First-principles data

Formula & Space group & System & Theory & Remark & Enthalpy of formation [eV per atom] \\
\hline
Sr3PbSb2O & I4mm & - & SevenNet-0 (machine-learned potential) & - & -1.32 \\
orthorhombic intermetallic V2Pt & #69 & - & DFT-HSE06 & doubtful: it includes the strain energy of another functional's geometry & -0.42 \\
tetragonal intermetallic Zr6Ru2LiZn3 & #107 & - & PET-OMAD-S (machine-learned potential) & - & -0.30 \\
monoclinic Al2Ag2Se3Te & #5 & - & DFT-PBEsol & - & -0.50 \\
tetragonal intermetallic YScAg4 & #123 & - & PET-OMAD-S (machine-learned potential) & - & -0.33 \\
monoclinic Sn2SiSeS3 & #8 & - & DFT-PBEsol & - & -0.49 \\
monoclinic YHo2Cs3Se6 (yttrium holmium cesium selenide) & #12 & - & PET-OMat-S+D3(BJ) (machine-learned potential) & not the ground state & -1.77 \\
rhombohedral VSe2H & #160 & 2D form, 1 layer & rVV10 & - & -0.41 \\